According to HISS, a carbon interstitial defect (C(i)) in β-Si3N4 (N↑ − N↓ equivalent to 1 μB at q = +1 and 2 μB at q = 0, higher-lying local minimum at q = +1) (remark: the carrier changes its orbital on the way; one vibration describes it poorly; from an extrapolated curve; such barriers missed their lab check, and real ones can be far lower) has a non-radiative electron-capture barrier by Marcus theory, starting from charge state +1 of 0.71 eV, a classical activation energy for hole capture at charge 0, from the CC diagram of 0.10 eV and a Marcus barrier for hole capture in charge state 0 of 0.09 eV.
At the HSE06 level, a platinum interstitial defect (Pt(i)) in α-quartz SiO2 (spin-polarized, total moment 1 μB at charge state +1 and 0 μB at charge state 0) (remark: such barriers missed their lab check, and real ones can be far lower) shows a non-radiative electron-capture barrier by Marcus theory, starting from charge state +1 of 1.01 eV, a classical activation energy for hole capture at charge 0, from the CC diagram of 1.14 eV and a Marcus barrier for hole capture in charge state 0 of 0.59 eV.
According to DD-r2SCAN, Sb on Si's site next to interstitial Cl in diamond cubic Si (Fd-3m) (net spin 1 μB at charge +1 and 0 μB at charge 0, in a metastable form at charge +1) (remark: it has rearranged away from the named sites; one charge is never the lowest (negative U); the pair isn't bound at some charges; such barriers missed their lab check, and real ones can be far lower) has a non-radiative electron-capture barrier by Marcus theory, starting from charge state +1 of 0.48 eV.
According to HSE06, oxygen-site selenium (Se(O)) in monoclinic HfO2 (O site surrounded by 4 Hf atoms averaging 2.20 Å away, m_tot(q = +6) = 0 μB, m_tot(q = +5) = 1 μB, q = +6 not in its ground-state configuration) (remark: it has rearranged away from the named sites; one charge is never the lowest (negative U); an unsure charge correction; other motions may carry the capture; the carrier changes its orbital on the way; one vibration describes it poorly; such barriers missed their lab check, and real ones can be far lower) has a non-radiative electron-capture barrier by Marcus theory, starting from charge state +6 of 0.70 eV.
At the DD-r2SCAN level, a fluorine interstitial defect paired with the silicon vacancy (F(i)–V(Si)) in zinc-blende SiGe (F-43m) (chemically ordered alloy, total spin moment of 0 μ_B in the +1 charge state and 1 μ_B in the 0 charge state) (remark: the same atoms are lower as another defect; the carrier changes its orbital on the way; such barriers missed their lab check, and real ones can be far lower) shows a non-radiative electron-capture barrier by Marcus theory, starting from charge state +1 of 0.75 eV, a classical activation energy for hole capture at charge 0, from the CC diagram of 0.03 eV and a Marcus barrier for hole capture in charge state 0 of 0.02 eV.
At the DD-r2SCAN level, silicon-site nickel (Ni(Si)) in 4H-SiC (at a hexagonal (h) Si lattice site, total spin moment 2 μB in the 0 charge state and 3 μB in the -1 charge state) (remark: such barriers missed their lab check, and real ones can be far lower) shows a Marcus barrier for hole capture in charge state -1 of 0.44 eV.
According to HISS, a native gallium interstitial (Ga(i)) in β-Ga2O3 (spin-polarized, total moment 0 μB at charge state +3 and 1 μB at charge state +2) (remark: one charge is never the lowest (negative U); the host also self-traps holes; from an extrapolated curve; such barriers missed their lab check, and real ones can be far lower) has a Marcus barrier for hole capture in charge state +2 of 1.07 eV.
According to HSE06, zirconium-site rhodium (Rh(Zr)) in monoclinic ZrO2 (P2_1/c) (spin-polarized, total moment 1 μB at charge state 0 and 0 μB at charge state -1) (remark: the host also self-traps holes; such barriers missed their lab check, and real ones can be far lower) has a Marcus barrier for hole capture in charge state -1 of 0.30 eV.
At the DD-r2SCAN level, the gallium vacancy paired with gallium-site manganese (V(Ga)–Mn(Ga)) in wurtzite GaN (spin-polarized, total moment 5 μB at charge state 0 and 4 μB at charge state -1) (remark: the spin is unsure; the carrier changes its orbital on the way; such barriers missed their lab check, and real ones can be far lower) shows a non-radiative electron-capture barrier by Marcus theory, starting from charge state 0 of 0.78 eV and a Marcus barrier for hole capture in charge state -1 of 0.51 eV.
According to HISS, chromium at a substitutional site (Cr(Ge)) in diamond-cubic Ge (spin-polarized, total moment 2 μB at charge state 0 and 3 μB at charge state -1) (remark: may be a broken-symmetry spin state; the carrier changes its orbital on the way; such barriers missed their lab check, and real ones can be far lower) has a non-radiative electron-capture barrier by Marcus theory, starting from charge state 0 of 0.41 eV and a Marcus barrier for hole capture in charge state -1 of 0.19 eV.